Calculated properties

r²SCAN gives fcc Cu Σ9 (221)[1-10] symmetrical tilt grain boundary with Pb impurity (areal solute density 1/0.77 nm⁻²) (remark: not checked against measurements) a surface binding energy of the solute relative to a substitutional site in bulk Cu, negative for binding, at the most stable site on either fracture surface of -2.58 eV.